First-principles data

formula	system	theory	remark	zero-point correction to the activation energy of permeation (from Ar gas) [eV]
additional Ar atom in a-Ti35Al15N50	mean of the model structures	r²SCAN	not checked against measurements; a cell of the glass isn't fully settled; the settled glass's own saddles weren't calculated, which makes the barrier unsure; an unconverged hop may be higher; a learned potential made the glass	0.04